DFT results

r2SCAN run on beta-Si3N4 in P63/m, vacancy of N next to interstitial H, on the N site with 3 Si neighbours at a mean 1.73 Å, net spin 1 μB at charge +1 and 0 μB at charge 0, in a metastable form at charge +1 (remark: one charge is never the lowest (negative U); from an extrapolated curve; such barriers missed their lab check, and real ones can be far lower) finished: Marcus activation energy for electron capture by the defect in charge state +1 = 1.82 eV, classical hole-capture energy barrier from the crossing of the configuration-coordinate curves, initial charge 0 = 0.25 eV, Marcus barrier for hole capture in charge state 0 = 0.26 eV
r2SCAN run on 4H-SiC, V_C-P_C pair, on the quasi-cubic site of C and the quasi-cubic site of C, net spin 0 μB at charge +3 and 1 μB at charge +2 (remark: the pair isn't bound at some charges; such barriers missed their lab check, and real ones can be far lower) finished: Marcus activation energy for electron capture by the defect in charge state +3 = 1.27 eV, classical hole-capture energy barrier from the crossing of the configuration-coordinate curves, initial charge +2 = 0.00 eV, Marcus barrier for hole capture in charge state +2 = 0.00 eV